When CoNiSi<sub>4</sub> (P4/mmm) ((001)-plane biaxial strain: +2%) is calculated with PBEsol, the lattice parameter along the a axis is 3.846 Å, the lattice constant c is 5.218 Å, the ρ is 4.948 g/cc, the average nearest-neighbour interatomic distance is 2.317 Å, the minimum first-shell distance around Co is 2.314 Å and the longest center-to-vertex distance in the Co coordination polyhedron is 2.314 Å.
We ran r2SCAN on Pt3NiAl4 (R3) (-0.5% biaxial strain in the (0001) plane) and found that its wavenumber of the lowest-lying optical phonon at the Brillouin zone centre (negative if imaginary) is 101.8 cm-1.
When LaLuAl<sub>2</sub>O<sub>6</sub> (P-3m1) is calculated with PBE, the computed E<sub>g</sub> (direct) is 3.701 eV.
We ran vdW-DF-cx on Ba2S3 (I41md) (+3% uniaxial strain along [001]) and found that its cell volume per atom is 28.3 Å3/atom.
We ran PET-MAD-S 1.6 (machine-learned potential) on α-WO<sub>3</sub> (P4/nmm) and found that its bulk modulus is 147 GPa. In experiments on WO3 (P21/c), the bulk modulus is 27 GPa.
We ran PBEsol on SrPbHfTiO6 (Pmm2) (-3.6% uniaxial strain along [100], other dimensions held) (remark: doubtful) and found that its ΔE vs. the undeformed cell is 16.32 meV per atom.
When CrP (P6<sub>3</sub>/mmc) (in the CrAs lattice) is calculated with LDA, the DOS within ~0.2 eV of E<sub>F</sub> is 0.639 states/eV per atom, the spin polarisation in the vicinity of the Fermi level is 26.42 % and the largest local spin magnetic moment μ<sub>spin</sub> is 2.544 μB.
We ran MEAM (force field) on Mn<sub>2</sub>FeNi (P4/mmm) (-1.5% strain applied along the [110] axis) and found that its cell volume per atom is 11.8 Å3/atom.